First-principles data

* Ca<sub>5</sub>FeO<sub>6</sub> (#12): r2SCAN+U mean phonon frequency (Ca) 246 cm-1, mean phonon frequency (Fe) 156 cm-1, mean phonon frequency (O) 353 cm-1